DFT results

Task: estimate the rev-vdW-DF2//r²SCAN+rVV10 result for the etch step *IrO + *O → IrO2(g) (the Ir is an adatom, and takes O from the terrace) on Ir(111) with 8.8 O/nm² on the terrace (cell area 1.02 nm²) (remark: not checked against measurements; a higher saddle may lie on the way; a structure isn't fully relaxed; the open-shell product is less sure).
Answer: Ea,overall (largest rise from any state to a later one, incl. desorption) 3.07 eV

Q: What does rev-vdW-DF2//r²SCAN+rVV10 give for the etch step *Pt + *O → PtO(g) (the Pt is an adatom, and takes O from the terrace) on Pt(111) with 0.9 O/nm² on the terrace (cell area 1.07 nm²) (remark: not checked against measurements; its electronic state is in doubt; the open-shell product is less sure)?
A: The Ea,overall (largest rise from any state to a later one, incl. desorption) is 3.55 eV.

Q: What does rev-vdW-DF2//r²SCAN+rVV10 give for the etch step (*Si)2(*SiF)Si• + XeF2(g) → (*Si)2(*SiF)SiF + XeF(g) (the dangling bond taking F from XeF2) on fluorine-passivated Si(100)-2×1 surface with one fluorine atom on each dimer atom (in-plane cell area of 1.18 nm²) (remark: r2SCAN+rVV10 missed its lab check on barriers; no saddle was found; semilocal DFT tends to lower or remove radicals' barriers; the barrier from the intact adsorbed state is unknown)?
A: The effective activation energy Ea,eff (largest rise from any state to any subsequent state, desorption included) is 0.11 eV.

Task: estimate the r²SCAN+rVV10 result for the etch step (*NH)2(*O)SiF + HF(g) + H2O(g) → (*NH)(*O)SiF2···*NH2 + H2O(g) (HF adding across the Si-N back bond, with H2O as the proton's relay; NH in place of two of the site's O neighbours) on α-cristobalite SiO2(101) with 4.9 single Si-OH groups per nm² (cell area 1.63 nm²) (remark: this method missed its lab check on barriers; a better way to the gas may need less).
Answer: Ea,overall (largest rise from any state to a later one, incl. desorption) 0.89 eV

Task: estimate the r²SCAN+rVV10 on rescaled rev-vdW-DF2 geometries result for inward transport of atomic oxygen at the Al3Ti (110) facet terminated by aluminum (1.4 oxygen atoms nm⁻², surface to subsurface (depth ≤ 2.15 Å), most stable site in each region) (remark: not checked against measurements).
Answer: effective barrier for the overall process, ZPE not included 1.90 eV

Q: What does HSE06-D3(BJ)//r²SCAN+rVV10 give for the etch step *Hf + *OH + HF(g) + NH3(g) → *Hf-F + H2O(g) + NH3(g) (HF turning OH into H2O, with NH3 as the proton's relay) on hydroxyl-terminated m-HfO2(-111) with 2.3 terminal and 2.3 bridging OH groups per nm² (cell area 1.31 nm²) (remark: not checked against measurements; no saddle was found; the barrier from the intact adsorbed state is unknown)?
A: The Ea,overall (largest rise from any state to a later one, incl. desorption) is 1.87 eV.

Task: estimate the RPBE on rescaled rev-vdW-DF2 geometries result for inward diffusion of H at the stepped Mo(321) surface (the most weakly bound atom of an adsorbed layer of 14.4 H atoms/nm² (8 per cell), with the others left on the surface, from its most stable site up to 2.15 Å deep to that 2.15 to 4.3 Å deep) (remark: not checked against measurements).
Answer: effective barrier for the overall process, ZPE not included 0.48 eV

Q: What does HSE06-D3(BJ)//r²SCAN+rVV10 give for the etch step *Ga + *AsH2 + HCl(g) → *Ga-Cl + AsH3(g) (HCl turning AsH2 into AsH3; once the site has reacted with 1 HCl) on GaAs(110), with one OH on each top Ga and one H on each top As (cell area 1.35 nm²) (remark: not checked against measurements; a barrierless path may exist; a better way to the gas may need less; a higher saddle may lie on the way; a lower path may exist; a surface atom is also pulled from its site; other bonds change too; the saddle covers only a later part of the step; the surface is metastable, as it has a lower form)?
A: The Ea,overall (largest rise from any state to a later one, incl. desorption) is 0.94 eV.